DFT results

Task: estimate the DFT (LDA) result for polar orthorhombic (Pca21) HfO2 with V on 12.5% of the cation sites and compensating vacancies on 3.12% of the cation sites (stress-free, one quasi-random Hf27V4O64 cell) (remark: not checked against measurements).
Answer: Hill average of the bulk modulus, KH 180 GPa and shear modulus (Voigt–Reuss–Hill average) 86 GPa

Task: estimate the DFT (PBEsol) result for polar orthorhombic (Pca21) Hf0.5Zr0.5O2 with Gd on 12.5% of the cation sites and Ta on 12.5% of the cation sites (stress-free, one quasi-random Hf12Zr12Gd4Ta4O64 cell) (remark: not checked against measurements).
Answer: Hill average of the bulk modulus, KH 197 GPa and shear modulus (Voigt–Reuss–Hill average) 99 GPa

Q: What does DFT (PBEsol) give for the polar Pca2₁ phase of HfO₂ with 9.38 cat.% Ce (zero pressure, one Hf₂₉Ce₃O₆₄ SQS) (remark: not checked against measurements)?
A: The Hill average of the bulk modulus, KH is 216 GPa and the shear modulus (Voigt–Reuss–Hill average) is 105 GPa.

Q: What does DFT (r2SCAN) give for polar orthorhombic (Pca21) Hf0.5Zr0.5O2 with Lu on 12.5% of the cation sites and compensating vacancies on 3.12% of the O sites (stress-free, one quasi-random Hf14Zr14Lu4O62 cell) (remark: not checked against measurements)?
A: The Hill average of the bulk modulus, KH is 205 GPa and the shear modulus (Voigt–Reuss–Hill average) is 91 GPa.

Q: What does DFT (PBEsol) give for Pca2₁ ZrO₂ with 12.5% Bi on cation sites, compensated by vacancies on 3.12% of O sites (zero pressure, one Zr₂₈Bi₄O₆₂ SQS) (remark: not checked against measurements; uncertain, as one strain is very soft)?
A: The Hill average of the bulk modulus, KH is 158 GPa and the shear modulus (Voigt–Reuss–Hill average) is 72 GPa.

Q: What does r2SCAN+rVV10 give for monoclinic (P21/c) ZrO2 with Al on 12.5% of the cation sites and compensating vacancies on 3.12% of the O sites (stress-free, one quasi-random Zr28Al4O62 cell) (remark: not checked against measurements)?
A: The Hill average of the bulk modulus, KH is 172 GPa and the shear modulus (Voigt–Reuss–Hill average) is 87 GPa.

Q: What does DFT (LDA) give for polar orthorhombic (Pca21) ZrO2 with Mn on 9.38% of the cation sites and compensating vacancies on 4.69% of the O sites (stress-free, one quasi-random Zr29Mn3O61 cell) (remark: not checked against measurements; a more distorted form of the stress-free polar phase is lower)?
A: The Hill average of the bulk modulus, KH is 190 GPa and the shear modulus (Voigt–Reuss–Hill average) is 80 GPa.

Q: What does r2SCAN+rVV10 give for the tetragonal (P42/nmc) phase of ZrO₂ doped with Sc on 6.25% of cation sites, with 1.56% of the O sites vacant for charge compensation (zero pressure, one Zr₃₀Sc₂O₆₃ SQS) (remark: not checked against measurements)?
A: The Hill average of the bulk modulus, KH is 191 GPa and the shear modulus (Voigt–Reuss–Hill average) is 75 GPa.

Task: estimate the DFT (PBEsol) result for Pca2₁ HfO₂ with In on 3.12% and Ta on 3.12% of the cation sites (zero pressure, one Hf₃₀InTaO₆₄ SQS) (remark: not checked against measurements).
Answer: Hill average of the bulk modulus, KH 217 GPa and shear modulus (Voigt–Reuss–Hill average) 111 GPa

Task: estimate the DFT (PBEsol) result for Al–Sc co-doped polar o-phase ZrO₂ (Pca2_1) with Al on 6.25% and Sc on 6.25% of cation sites, compensated by vacancies on 3.12% of O sites (zero pressure, one Zr₂₈Al₂Sc₂O₆₂ SQS) (remark: not checked against measurements; a more distorted form of the stress-free polar phase is lower).
Answer: Hill average of the bulk modulus, KH 187 GPa and shear modulus (Voigt–Reuss–Hill average) 81 GPa

Task: estimate the r2SCAN+rVV10 result for dual cation-doped m-Hf₀.₅Zr₀.₅O₂ (P21/c) with Al on 6.25% and Ga on 6.25% of cation sites and charge-compensating vacancies on 3.12% of O sites (zero pressure, one Hf₁₄Zr₁₄Al₂Ga₂O₆₂ SQS) (remark: not checked against measurements).
Answer: Hill average of the bulk modulus, KH 202 GPa and shear modulus (Voigt–Reuss–Hill average) 90 GPa

Task: estimate the r2SCAN+rVV10 result for O-deficient, Gd-doped monoclinic Hf₀.₅Zr₀.₅O₂ (P21/c), 18.8% of cation sites holding Gd and 4.69% of O sites empty for charge neutrality (zero pressure, one Hf₁₃Zr₁₃Gd₆O₆₁ SQS) (remark: not checked against measurements).
Answer: Hill average of the bulk modulus, KH 180 GPa and shear modulus (Voigt–Reuss–Hill average) 83 GPa

Task: estimate the hybrid DFT (HSE06) result for Pca2₁ HfO₂ with Si on 3.12% and Ti on 3.12% of the cation sites (zero pressure, one Hf₃₀SiTiO₆₄ SQS) (remark: not checked against measurements).
Answer: Hill average of the bulk modulus, KH 178 GPa and shear modulus (Voigt–Reuss–Hill average) 97 GPa

Task: estimate the r2SCAN+rVV10 result for t-phase ZrO₂ (P42/nmc) doped with 3.12% Al (cation-site basis) and 1.56% F (anion-site basis) (zero pressure, one Zr₃₁AlO₆₃F SQS) (remark: not checked against measurements).
Answer: Hill average of the bulk modulus, KH 189 GPa and shear modulus (Voigt–Reuss–Hill average) 68 GPa

Q: What does r2SCAN+rVV10 give for t-phase HfO₂ (P42/nmc) doped with 3.12% Sc (cation-site basis) and 1.56% F (anion-site basis) (zero pressure, one Hf₃₁ScO₆₃F SQS) (remark: not checked against measurements)?
A: The Hill average of the bulk modulus, KH is 191 GPa and the shear modulus (Voigt–Reuss–Hill average) is 54 GPa.

Task: estimate the DFT (PBEsol) result for polar orthorhombic (Pca21) ZrO2 with Lu on 12.5% of the cation sites and Nb on 12.5% of the cation sites (stress-free, one quasi-random Zr24Lu4Nb4O64 cell) (remark: not checked against measurements).
Answer: Hill average of the bulk modulus, KH 191 GPa and shear modulus (Voigt–Reuss–Hill average) 98 GPa

Task: estimate the r2SCAN+rVV10 result for the tetragonal (P42/nmc) phase of ZrO₂ doped with Zn on 3.12% of cation sites, with 1.56% of the O sites vacant for charge compensation (zero pressure, one Zr₃₁ZnO₆₃ SQS) (remark: not checked against measurements).
Answer: Hill average of the bulk modulus, KH 182 GPa and shear modulus (Voigt–Reuss–Hill average) 70 GPa

Task: estimate the DFT (PBEsol) result for polar orthorhombic (Pca21) HfO2 with Mg on 6.25% of the cation sites and compensating vacancies on 3.12% of the O sites (stress-free, one quasi-random Hf30Mg2O62 cell) (remark: not checked against measurements).
Answer: Hill average of the bulk modulus, KH 209 GPa and shear modulus (Voigt–Reuss–Hill average) 99 GPa

Q: What does r2SCAN+rVV10 give for O-deficient, Er-doped monoclinic Hf₀.₅Zr₀.₅O₂ (P21/c), 12.5% of cation sites holding Er and 3.12% of O sites empty for charge neutrality (zero pressure, one Hf₁₄Zr₁₄Er₄O₆₂ SQS) (remark: not checked against measurements)?
A: The Hill average of the bulk modulus, KH is 185 GPa and the shear modulus (Voigt–Reuss–Hill average) is 89 GPa.

Task: estimate the DFT (r2SCAN) result for polar orthorhombic (Pca21) ZrO2 with Pb on 3.12% of the cation sites and compensating vacancies on 1.56% of the O sites (stress-free, one quasi-random Zr31PbO63 cell) (remark: not checked against measurements).
Answer: Hill average of the bulk modulus, KH 192 GPa and shear modulus (Voigt–Reuss–Hill average) 100 GPa

Q: What does r2SCAN+rVV10 give for dual cation-doped m-ZrO₂ (P21/c) with Al on 12.5% and Ti on 6.25% of cation sites and charge-compensating vacancies on 3.12% of O sites (zero pressure, one Zr₂₆Al₄Ti₂O₆₂ SQS) (remark: not checked against measurements)?
A: The Hill average of the bulk modulus, KH is 181 GPa and the shear modulus (Voigt–Reuss–Hill average) is 74 GPa.

Q: What does DFT (PBEsol) give for the polar Pca2₁ phase of Hf₀.₅Zr₀.₅O₂ with 3.12 cat.% Si (zero pressure, one Zr₁₆Hf₁₅SiO₆₄ SQS) (remark: not checked against measurements)?
A: The Hill average of the bulk modulus, KH is 210 GPa and the shear modulus (Voigt–Reuss–Hill average) is 104 GPa.

Task: estimate the r2SCAN+rVV10 result for polar orthorhombic (Pca21) Hf0.5Zr0.5O2 with uncompensated vacancies on 4.69% of the O sites (stress-free, one quasi-random Hf16Zr16O61 cell) (remark: not checked against measurements).
Answer: Hill average of the bulk modulus, KH 206 GPa and shear modulus (Voigt–Reuss–Hill average) 110 GPa

Task: estimate the r2SCAN+rVV10 result for O-deficient, Mn-doped monoclinic HfO₂ (P21/c), 3.12% of cation sites holding Mn and 1.56% of O sites empty for charge neutrality (zero pressure, one Hf₃₁MnO₆₃ SQS) (remark: not checked against measurements).
Answer: Hill average of the bulk modulus, KH 194 GPa and shear modulus (Voigt–Reuss–Hill average) 100 GPa